Within MACE-MPA-0 (machine-learned potential), the (100) tetragonal SrHfO3 surface (5.7 Å film) is found to have a surface energy σ of 1.04 J m-2.
The (10-10) surface of Cu2Al3 (space group P-3m1) (7.2 Å film) was studied in MACE-MPA-0 (machine-learned potential), where its surface energy σ equals 1.31 J m-2.
Within SevenNet-0 (machine-learned potential), the (100) rutile TiO2 surface (space group P42/mnm) (6.9 Å film) is found to have a surface energy σ of 0.65 J m-2. Experimentally, TiO2 (rutile, P42/mnm) has a mean surface energy of 2.2 J/m² (calorimetry).
the (010) monoclinic ordered Na0.5Li0.5TiO2 surface (space group C2/m) (5.8 Å film) was studied in LDA (remark: doubtful: it includes the strain energy of another functional's geometry), where its surface energy σ equals 1.79 J m-2.